| crystal | case | functional | remark | C_Q (e²qQ/h) of ¹¹⁵In [MHz] |
|---|---|---|---|---|
| InGaZnO4 quenched into the amorphous state at 270 K ps⁻¹ | In atom (bonded to 6 O at 2.10 to 2.21 Å), defect-free, quenched sample 4 | LAK on r²SCAN geometries | such values missed their lab check, which had only other elements; a learned potential made the glass | -144 |